DFT results

- diamond cubic elemental silicon (space group Fd3̄m), chromium substitutional (Cr_Si), charge -1, spin 3/2, about C3v symmetry, nucleus: Si with 4 Si at 2.34 to 2.36 Å, 5.86 Å from the atom with the most spin, mean of 3 alike: DD-PBE0 on HSE06 geometries (remark: the isotropic part lacks core polarization) isotropic ²⁹Si hyperfine coupling a -4.37 MHz, axial ²⁹Si hyperfine coupling b (A∥ = a + 2b) -0.34 MHz